HSE gives substitutional Ca on the Hf site (CaHf) in monoclinic HfO2 [P21/c] (net spin 0 μB at charge 0 and 1 μB at charge -1, in a metastable form at charge -1) (remark: one charge is never the lowest (negative U); the carrier changes its orbital on the way; one vibration describes it poorly; from an extrapolated curve; such barriers missed their lab check, and real ones can be far lower) a classical electron trapping barrier from configuration-coordinate potential energy curves, defect charge 0 before capture of 0.01 eV and an Eb (Marcus), electron capture, q = 0 of 0.02 eV.
HSE gives a C–H defect pair (C_Si–H_i) in Si-I (net spin 0 μB at charge +1 and 1 μB at charge 0) (remark: such barriers missed their lab check, and real ones can be far lower) a ΔEb for hole capture, q = 0 (classical, from potential energy curves along the configuration coordinate) of 0.03 eV and a Marcus-theory energy barrier to hole capture, initial charge 0 of 0.05 eV.
DD-r²SCAN gives a N–vacancy defect pair (NO–VO) in InGaZnO4 [P2/m] (with its cations ordered, on the O site with 2 Ga + 2 Zn neighbours at a mean 1.99 Å and the O site with 2 Ga + 2 Zn neighbours at a mean 1.99 Å, net spin 1 μB at charge +2 and 0 μB at charge +1, in a metastable form at charge +2) (remark: the pair isn't bound at some charges; such barriers missed their lab check, and real ones can be far lower) a classical electron trapping barrier from configuration-coordinate potential energy curves, defect charge +2 before capture of 0.60 eV, an Eb (Marcus), electron capture, q = +2 of 0.74 eV, a ΔEb for hole capture, q = +1 (classical, from potential energy curves along the configuration coordinate) of 0.02 eV and a Marcus-theory energy barrier to hole capture, initial charge +1 of 0.01 eV.
r²SCAN gives B on Ga's site next to a vacancy of Ga in wurtzite GaN [P63mc] (net spin 3 μB at charge 0 and 2 μB at charge -1, in a metastable form at charge -1) (remark: the spin is unsure; from an extrapolated curve; such barriers missed their lab check, and real ones can be far lower) a classical electron trapping barrier from configuration-coordinate potential energy curves, defect charge 0 before capture of 1.02 eV.
HISS gives antisite In on the As sublattice (InAs) in CuAu-I ordered InGaAs2 [P-4m2] (net spin 1 μB at charge +1 and 0 μB at charge 0) (remark: from an extrapolated curve; such barriers missed their lab check, and real ones can be far lower) a ΔEb for hole capture, q = 0 (classical, from potential energy curves along the configuration coordinate) of 0.01 eV.
HSE gives substitutional Ag on the Ga site (AgGa) in beta-Ga2O3 [C2/m] (on the Ga site with 6 O neighbours at a mean 2.00 Å, net spin 1 μB at charge -1 and 0 μB at charge -2) (remark: such barriers missed their lab check, and real ones can be far lower) a classical electron trapping barrier from configuration-coordinate potential energy curves, defect charge -1 before capture of 0.05 eV and an Eb (Marcus), electron capture, q = -1 of 0.05 eV.
HISS gives a native N interstitial (N_i) in β-Si3N4 (net spin 1 μB at charge 0 and 0 μB at charge -1, in a metastable form at charge -1) (remark: such barriers missed their lab check, and real ones can be far lower) a classical electron trapping barrier from configuration-coordinate potential energy curves, defect charge 0 before capture of 1.36 eV, an Eb (Marcus), electron capture, q = 0 of 1.13 eV, a ΔEb for hole capture, q = -1 (classical, from potential energy curves along the configuration coordinate) of 1.32 eV and a Marcus-theory energy barrier to hole capture, initial charge -1 of 1.30 eV.
r²SCAN gives a native O interstitial (O_i) in bixbyite In2O3 (net spin 1 μB at charge +1 and 0 μB at charge 0) (remark: the host also self-traps holes; from an extrapolated curve; such barriers missed their lab check, and real ones can be far lower) a ΔEb for hole capture, q = 0 (classical, from potential energy curves along the configuration coordinate) of 0.07 eV and a Marcus-theory energy barrier to hole capture, initial charge 0 of 0.10 eV.
HSE gives a substitutional O dopant (OGe) in diamond-cubic Ge (net spin 1 μB at charge -1 and 0 μB at charge -2) (remark: it has rearranged away from the named sites; such barriers missed their lab check, and real ones can be far lower) a classical electron trapping barrier from configuration-coordinate potential energy curves, defect charge -1 before capture of 0.01 eV, an Eb (Marcus), electron capture, q = -1 of 0.01 eV and a Marcus-theory energy barrier to hole capture, initial charge -2 of 0.41 eV.
r²SCAN gives substitutional Co on the Hf site (CoHf) in HfZrO4 [Pc] (net spin 4 μB at charge -1 and 3 μB at charge -2) (remark: a real capture probably passes through an excited state; the host also self-traps holes; from an extrapolated curve; such barriers missed their lab check, and real ones can be far lower) a ΔEb for hole capture, q = -2 (classical, from potential energy curves along the configuration coordinate) of 0.23 eV.
DD-r²SCAN predicts that substitutional As on the O site (AsO) in α-quartz SiO2 (net spin 0 μB at charge +3 and 1 μB at charge +2) (remark: it has rearranged away from the named sites; a lower electronic state was found; an unsure charge correction; one vibration describes it poorly; a lower state was found; such barriers missed their lab check, and real ones can be far lower) has a ΔEb for hole capture, q = +2 (classical, from potential energy curves along the configuration coordinate) of 0.22 eV and a Marcus-theory energy barrier to hole capture, initial charge +2 of 0.04 eV.
r²SCAN gives substitutional Cr on the Si site (CrSi) in 4H-SiC (on the quasi-cubic site of Si, net spin 3 μB at charge -1 and 4 μB at charge -2) (remark: one charge would lose its carrier to a band; such barriers missed their lab check, and real ones can be far lower) a classical electron trapping barrier from configuration-coordinate potential energy curves, defect charge -1 before capture of 0.16 eV and an Eb (Marcus), electron capture, q = -1 of 0.16 eV.
HSE predicts that substitutional Ni on the Al site (NiAl) in w-AlN (net spin 3 μB at charge 0 and 2 μB at charge -1) (remark: such barriers missed their lab check, and real ones can be far lower) has a ΔEb for hole capture, q = -1 (classical, from potential energy curves along the configuration coordinate) of 1.04 eV and a Marcus-theory energy barrier to hole capture, initial charge -1 of 0.88 eV.
DD-r²SCAN predicts that substitutional Rh on the Zr site (RhZr) in m-ZrO2 (net spin 1 μB at charge -2 and 0 μB at charge -3) (remark: one charge is never the lowest (negative U); such barriers missed their lab check, and real ones can be far lower) has a classical electron trapping barrier from configuration-coordinate potential energy curves, defect charge -2 before capture of 0.11 eV and an Eb (Marcus), electron capture, q = -2 of 0.09 eV.
HSE gives interstitial C in alpha-Al2O3 [R-3c] (net spin 1 μB at charge +1 and 0 μB at charge 0, in a metastable form at charge 0) (remark: one charge is never the lowest (negative U); one vibration describes it poorly; such barriers missed their lab check, and real ones can be far lower) a classical electron trapping barrier from configuration-coordinate potential energy curves, defect charge +1 before capture of 0.34 eV, an Eb (Marcus), electron capture, q = +1 of 0.14 eV, a ΔEb for hole capture, q = 0 (classical, from potential energy curves along the configuration coordinate) of 2.14 eV and a Marcus-theory energy barrier to hole capture, initial charge 0 of 0.28 eV.
HISS predicts that a La-site vacancy (VLa) in A-La2O3 (net spin 0 μB at charge -1 and 1 μB at charge -2, in a metastable form at charge -2) (remark: a lower electronic state was found; one charge is never the lowest (negative U); the carrier changes its orbital on the way; one vibration describes it poorly; the host also self-traps holes; such barriers missed their lab check, and real ones can be far lower) has a ΔEb for hole capture, q = -2 (classical, from potential energy curves along the configuration coordinate) of 0.06 eV and a Marcus-theory energy barrier to hole capture, initial charge -2 of 0.03 eV.